Simulation summary

At the HSE06-D3(BJ)//r²SCAN+rVV10 level, the reaction AsH3(g) → AsH2* + H* (dissociative adsorption) at the two atoms of one dimer (bare Ge and bare Ge) on clean Si(001)-2×1 (2.36 nm² cell) (remark: not checked against measurements) shows a ΔE_rxn from the separated reactants to the product of -1.95 eV.

At the rev-vdW-DF2 level, SiH2CH3 dissociation into CH3 and SiH2 on the Si-terminated (011) surface of PtSi (lattice axes b < a < c) (remark: not checked against measurements) shows a reaction energy at infinite separation of the adsorbed species of -0.33 eV.